Calculated properties

noncrystalline SiO2 surface with 4.1 OH per 100 Å², etch step (*O)3Si(OH) + H2O(g) + H2O(g) → (*O)2Si(OH)2 + *OH + H2O(g) (H2O breaking the Si-O back bond, with a second H2O as the proton's relay), at the Si that starts bonded to O at 1.60, O at 1.63, O at 1.64 and O at 1.64 Å, whose 1.64 Å bond breaks, 1.45 nm² cell by RPBE//r2SCAN+rVV10 (remark: not checked against measurements; a better way to the gas may need less; one patch of a glass that a learned potential made; one site of one small amorphous model; the surface is metastable, as it has a lower form) => desorption energy of the gas-phase product 0.18 eV
Si(111), with one H on each top Si atom, etch step (*Si)GeCl3 + Cl(g) → *Si• + GeCl4(g) (Cl• breaking the last Ge-Si back bond, from the Ge side), 1.15 nm² cell by HSE06-D3(BJ)//r2SCAN+rVV10 with a CCSD(T) cluster correction (remark: not checked against measurements; its electronic state is in doubt) => desorption energy (E_des) of the gas-phase product 0.44 eV